First-principles data

Formula, Symmetry, System, Theory, Remark, Result, expt.
Ga₂AlN₃, P3m1, "(112̄0) surface, 6.4 Å slab", r2SCAN+rVV10, doubtful: it includes the strain energy of another functional's geometry, surface energy 2.30 J/m2, -
CuO (cupric oxide), P4₂/mmc, "(101) surface, 10.3 Å slab", RPBE, -, work function 5.26 eV, CuO (C2/c): work function = 5.34 eV (photoemission)
Sc₂PCl₃, P4/mmm, -, r2SCAN, doubtful, density of states within about 0.4 eV of the Fermi level 0.256 states/eV per atom, -
In (indium), I4/mmm, "(001) surface, 13.5 Å slab", PBEsol, -, mean distance to the nearest neighbour 3.269 Å; distance between the film's outermost nuclei 11.32 Å, -
SiGe3C4, P-43m, "Sb substituting for Si, 1 in 4", LDA, doubtful, net spin moment of the cell 0.000 μB; largest spin moment on one atom 0.000 μB, -
C15 NaPt₂, Fd3̄m, "Sr incorporated on the Na sublattice, substitution level 1/8", revTPSS, -, density of states within about 0.4 eV of the Fermi level 0.369 states/eV per atom, -
Pt₃S₂Se₄, P3m1, "neutral Pt vacancy (site 2 of 3), calculated in a cell of 36 atoms", PBE+D3(BJ), -, mean outward shift of the defect site's first shell of neighbours 0.099 Å; largest shift of a host atom 0.172 Å, -
PtPdSi₂, Pmn2₁, "(010) surface, 5.6 Å slab", PBEsol, -, surface energy 1.78 J/m2, -